First-principles data

Ca2Rh5ZnB2 (P4/mbm); r2SCAN meta-GGA; field gradient Vzz (Ca): 5.26 ×10²¹ V/m²; field gradient's asymmetry (Ca): 0.40; quadrupole coupling size (Ca): 5.19 MHz; highest NQR line (Ca): 1.09 MHz; field gradient Vzz (Zn): 0.88 ×10²¹ V/m²; field gradient's asymmetry (Zn): 0.00
WMo2O6 (P42/mnm); r²SCAN+U; bulk over shear modulus: 2.79; longitudinal sound speed: 6.65 km/s; transverse sound speed: 3.27 km/s; mean sound speed: 3.67 km/s; Debye temperature: 480 K; minimum lattice thermal conductivity: 1.4 W/(m K)
ScSI (Pmmn); HSE06 hybrid DFT; theoretical band gap: 2.6 eV
SrZn3As3 (P63/m); r²SCAN+rVV10; mean interband ε2 from 800 to 2500 nm: 11
Sr3GaSb3 (P21/c); r²SCAN+rVV10; mean Bader charge (Sr): 1.42 e; mean Bader charge (Ga): 0.08 e; mean Bader charge (Sb): -1.44 e
C13H18O6 (C2); HSE06 hybrid DFT; theoretical least direct gap: 4.67 eV; theoretical band gap with spin-orbit coupling: 4.66 eV
C18H16FN (P-1); r²SCAN+rVV10 shifted to the HSE06 gap; refractive index at 589 nm (at 30° from a): 1.66; refractive index at 589 nm (at 36° from b): 1.83; refractive index at 589 nm (at 33° from c): 1.99
LaAgZnAl2 (I-4m2); r2SCAN meta-GGA; bulk modulus: 79 GPa
Cs4K2BiP (P-6m2); r²SCAN+rVV10; electron density of states mass: 0.19 m_e; effective density of conduction states at 300 K: 2e+18 per cm³; distance to the next conduction band: 1.55 eV; hole mass: 2.3 m_e; hole density of states mass: 4.7 m_e; effective density of valence states at 300 K: 2.5e+20 per cm³
FePt2Cu (Pmmm); r2SCAN meta-GGA; sizes of spin moments (with spin-orbit coupling, Fe): 3.42 μB; sizes of spin moments (with spin-orbit coupling, Pt): 0.33 μB; net spin moment (with spin-orbit coupling): 4.02 μB per formula unit
AlTe (P-6m2); r²SCAN+SOC; valence spin splitting: 0.00 meV; conduction spin splitting: 0.00 meV
MgPd7Sb2As2 (I4/mmm), 121Sb Mössbauer spectroscopy; r2SCAN meta-GGA; isomer shift against InSb (Sb): -1.62 mm/s; quadrupole coupling (Sb): 3.37 mm/s; field gradient Vzz (Sb): -7.68 ×10²¹ V/m²; field gradient's asymmetry (Sb): 0.00